DFT results

r²SCAN run on CdIn2GeN4 (Pmn21), neutral N vacancy, N-rich finished: defect formation energy = 1.06 eV
r²SCAN run on Tb2RuGe2 (C2/m) (remark: 4f moments left out) finished: net moment = 0.00 μB per atom
r²SCAN run on V8GaC4 (P63/mmc), neutral C vacancy, C-rich finished: defect formation energy = 2.83 eV
revTPSS run on ScTi2Al5 (I4/mmm) finished: net moment = 0.00 μB per atom